## C-doped tetragonal (P42/nmc) HfO2 with C on 1.56% of anion sites and charge-compensating O vacancies on 1.56% of O sites, fully relaxed Hf32CO62 supercell
r2SCAN+rVV10 results
remark: the tetragonal cell is distorted, and is tetragonal only on average
effective coordination number of Hf: 6.5
average bond length l_av of Hf: 2.131 Å
effective coordination number of O: 3.3
average bond length l_av of O: 2.133 Å
effective coordination number of C: 4.0
average bond length l_av of C: 2.153 Å